titanium tantalum niobium carbide Ti2TaNbC4 [Pmmm, orthorhombic] by HSE06 => formation energy per atom -0.92 eV/atom
Mo2CuAl9 [P312] by r2SCAN+SOC => formation energy per atom -0.19 eV/atom
sodium strontium lead iodide Na2SrPbI6 [R3, rhombohedral] by WC => formation energy per atom -1.45 eV/atom
strontium peroxide (SrO2) [C2/c, monoclinic] by BEEF-vdW => formation energy per atom -2.04 eV/atom; vs experiment: SrO2 (I4/mmm): formation enthalpy = -641.42 kJ/mol (298 K)
CdZn4SSe4 [R3m, rhombohedral] by optB86b-vdW (remark: doubtful: it includes the strain energy of another functional's geometry) => formation energy per atom -0.67 eV/atom
silver indium gallium telluride Ag2InGaTe4 [I-42m, tetragonal] by rSCAN (remark: doubtful: it includes the strain energy of another functional's geometry) => formation energy per atom -0.34 eV/atom
Na2YCuI5Br [P1, triclinic] by TM (remark: doubtful: it includes the strain energy of another functional's geometry) => formation energy per atom -1.32 eV/atom
barium gallium silicide Ba2GaSi3 [Pmm2, orthorhombic] by rev-vdW-DF2 (remark: doubtful: it includes the strain energy of another functional's geometry) => formation energy per atom -0.45 eV/atom
potassium indium cobalt oxide K2InCoO4 [Cm, monoclinic] by r²SCAN => formation energy per atom -1.44 eV/atom
Zr4RuPd [P4/mmm] by r²SCAN => formation energy per atom -0.48 eV/atom
Au2AsPSe8 [C2, monoclinic] by r²SCAN => formation energy per atom -0.03 eV/atom
Y-Fe-Ga compound Y2Fe2Ga [Immm, orthorhombic] by SevenNet-0 (machine-learned potential) (remark: doubtful: it relaxed to a cell whose proportions differ from the given one's by over 8%) => formation energy per atom -0.27 eV/atom
Ag2GaAlS4 [I-4] by LDA => formation energy per atom -0.71 eV/atom
zirconium monosulfide (ZrS) [P4/nmm, tetragonal] by LDA => formation energy per atom -1.73 eV/atom
Ba2MgInZn2Ga4 [C222, orthorhombic] by MACE-MPA-0 (machine-learned potential) => formation energy per atom -0.36 eV/atom
SrAsH [P21/m] by rSCAN => formation energy per atom -0.87 eV/atom
Pb2Sn4Se5Te [P3m1] by r²SCAN => formation energy per atom -0.47 eV/atom
SiS2F5 [C2/m, monoclinic] by r2SCAN+D3(BJ) => formation energy per atom -2.24 eV/atom
SiGe7 [R3, rhombohedral] by vdW-DF3-opt1 (remark: doubtful: it includes the strain energy of another functional's geometry) => formation energy per atom 0.13 eV/atom
Zn2Si2P3As [C2] by PET-OMAD-S (machine-learned potential) => formation energy per atom -0.28 eV/atom
silver bismuth selenide Ag3BiSe4 [I-42m, tetragonal] by TM => formation energy per atom 0.06 eV/atom
Au-Pd-Sn compound AuPd2Sn [I-4m2, tetragonal] by HSE06 (remark: doubtful: it includes the strain energy of another functional's geometry) => formation energy per atom -0.46 eV/atom
Zr3TiP2S4 [Pm, monoclinic] by rVV10 => formation energy per atom -1.46 eV/atom
indium sulfide (In2S3) [I4_1md, tetragonal] by HSE06 => formation energy per atom -0.65 eV/atom; vs experiment: In2S3 (SOL-A): formation enthalpy = -85 kcal/mol (298 K)
BaTeF6 [Fm-3m, cubic] by SevenNet-0 (machine-learned potential) => formation energy per atom -2.70 eV/atom
HfTiZrNi4Sb4 [I-4] by r²SCAN => formation energy per atom -0.67 eV/atom
4H-SnS2 [P63mc] by LDA (remark: doubtful: it includes the strain energy of another functional's geometry) => formation energy per atom -0.52 eV/atom; vs experiment: SnS2 (hexagonal, P-3m1): formation enthalpy = -153.6 kJ/mol, or -0.5307 eV/atom (298.15 K)
SnO2 [Pnma] by r²SCAN => formation energy per atom -1.70 eV/atom; vs experiment: SnO2 (rutile, P42/mnm): formation enthalpy = -138.8 kcal/mol
Pd-Fe-Cu compound Pd3FeCu2 [P4/mmm, tetragonal] by HSE06 => formation energy per atom -0.32 eV/atom
palladium indium antimonide PdInSb [P4/nmm, tetragonal] by OFR2 => formation energy per atom -0.35 eV/atom
TiTaP [Pmmn] by MS-B86bl (remark: doubtful: it includes the strain energy of another functional's geometry) => formation energy per atom -0.77 eV/atom
In2CdF4 [I4/mmm] by rVV10 => formation energy per atom -2.09 eV/atom